Simulation summary

HfCoNiSi3 in #160, substitutional aluminum impurity at the nickel site (AlNi), sublattice concentration 1/4; OFR2; density of states within about 0.4 eV of the Fermi level: 0.412 states/eV per atom
(110) RuCo2GeSi2 surface in #99, film 8.1 angstroms in thickness; r2SCAN; density of states within about 0.2 eV of the Fermi level: 0.393 states/eV per atom; spin polarisation near the Fermi level: 0.25 %; largest spin moment on one atom: 0.908 μB
L12 TiPd3 in #221, substitutional cadmium impurity at the palladium site (CdPd), sublattice concentration 1/24; PBEsol; substitution energy: 1.60 eV
(010) Ba4Ag2N surface in #11, film 3.8 angstroms in thickness; r2SCAN (remark: doubtful: the cells may differ in a second way, such as a distortion that only some of them made, so their differences needn't come from the stated change); density of states within about 0.2 eV of the Fermi level: 1.071 states/eV per atom
InSn3 in #139, substitutional germanium impurity at the indium site (GeIn), sublattice concentration 1/8; PBEsol (remark: doubtful); density of states within about 0.4 eV of the Fermi level: 0.477 states/eV per atom
Ge7S3SeTe3 in P1, Al substituting for Ge (next to 1 S and 2 Se), 1 in 14; LDA (remark: doubtful: it includes the strain energy of another functional's geometry); substitution energy: -0.44 eV
(110) Ti2NiAu surface in #99, film 6.7 angstroms in thickness; SevenNet-0 (machine-learned potential); surface energy: 1.35 J/m²
(010) TiWO5 surface in #8, film 7.6 angstroms in thickness; r2SCAN; calculated smallest direct gap: 2.753 eV